{"formula": "alpha-quartz SiO2", "sg": "P3221", "case": "Mg on Si's site next to Mg on Si's site, in its lowest form at each charge", "xc": "HSEsol", "remark": "the supercell may bias an open shell's anisotropy; depends on the cell's size; not checked against measurements", "biaxial strain coefficient of the formation energy ((001) plane, tensile strain positive) in charge state -1, Fermi energy at the valence-band maximum [meV/%]": -154, "dE_f/dε for uniaxial stress ∥ [100] (ε > 0 in tension, q = -1, E_F = E_VBM, min. over orientations) [meV/%]": -83, "upper limit over orientations of the formation energy vs. tensile strain slope, uniaxial stress along [100], charge -1, Fermi energy at the valence band edge [meV/%]": -56}
{"formula": "a-HfAl2O5", "case": "reaction Hf-O + NH3 → Hf-NH2 + H-O of one molecule with one Hf-O bond, at one Hf–O–Hf linkage of 139°, 1.96 Å breaking bond selected for a low-energy final state, target Hf bonded to 6 O, leaving O to 2 Hf", "xc": "rev-vdW-DF2 on r²SCAN+rVV10 geometries", "remark": "not checked against measurements; a learned potential made the glass; other bonds change too; the search is unsure in glasses with a metal", "E(pre-reaction complex) − E(empty glass) − E(free molecule) [eV]": 1.06}